hexagonal zinc selenide, biaxially strained by +0.75% in the (0001) plane by PBEsol → strain energy 0.870 meV per atom, mean in-plane normal stress in the tension-positive convention 0.962 GPa